Calculations on an O atom (neighbours Zn at 2.05 Å (which has 4 O), In at 2.13 Å (5 O), In at 2.18 Å (5 O), In at 2.27 Å (4 O); 2.99 Å from the defect) at an O vacancy (charge +1; the missing O was bonded to 3 In; nearest metals In at 2.1 Å, In at 2.2 Å, In at 2.3 Å, Zn at 2.9 Å and Ga at 3.4 Å) in amorphous InGaZnO₄ quenched at 3 K/ps with LAK on r²SCAN geometries (remark: not checked against measurements; a learned potential made the glass; this form is never the stable one in HSE06) yield an isotropic ¹⁷O hyperfine coupling of -118 MHz, a principal ¹⁷O hyperfine value (smallest in size) of -106 MHz, a principal ¹⁷O hyperfine value (middle in size) of -106 MHz and a principal ¹⁷O hyperfine value (largest in size) of -142 MHz.